{"formula": "Au7In6Sn2", "sg": "R3", "case": "Sb substituting for Sn (10-fold site), 1 in 4", "xc": "OFR2", "remark": "doubtful: it includes the strain energy of another functional's geometry", "ΔE_sub [eV]": -0.1}
{"formula": "Sr₂HfTiO₆", "sg": "C2/m, #12", "case": "Zr-for-Ti substitution, 1/4 substitution", "xc": "HSE06", "ΔE_sub [eV]": -0.5}